Task: estimate the GGA-PBE result for Nb3W3C5 [Cm].
Answer: shortest distance from W to its first shell of neighbours 2.059 Å and longest distance from W to its first shell of neighbours 2.210 Å

Q: What does PBE+D3(BJ) give for ordered W0.25Mo0.75Te2 [Pm, no. 6]?
A: The shortest distance from W to its first shell of neighbours is 2.703 Å and the longest distance from W to its first shell of neighbours is 2.865 Å.

Q: What does PBE+D3(BJ) give for W2MoS6 [Cm, no. 8]?
A: The shortest distance from W to its first shell of neighbours is 2.397 Å and the longest distance from W to its first shell of neighbours is 2.409 Å.

Task: estimate the r2SCAN meta-GGA result for W3Ti4MoSi8 [Pm, no. 6].
Answer: shortest distance from W to its first shell of neighbours 2.479 Å and longest distance from W to its first shell of neighbours 2.628 Å

Q: What does r2SCAN meta-GGA give for ordered W0.8Mo0.2N [Cm, no. 8]?
A: The shortest distance from W to its first shell of neighbours is 2.138 Å and the longest distance from W to its first shell of neighbours is 2.214 Å.

Q: What does r2SCAN meta-GGA give for W2Mo2BP [P21, no. 4]?
A: The shortest distance from W to its first shell of neighbours is 2.250 Å and the longest distance from W to its first shell of neighbours is 2.431 Å.

Q: What does rev-vdW-DF2 give for ordered W0.25Mo0.75O3 [Pm, no. 6]?
A: The shortest distance from W to its first shell of neighbours is 1.711 Å and the longest distance from W to its first shell of neighbours is 2.069 Å.

Task: estimate the r2SCAN meta-GGA result for TiTaWSi6 [P2, no. 3].
Answer: shortest distance from W to its first shell of neighbours 2.562 Å and longest distance from W to its first shell of neighbours 2.761 Å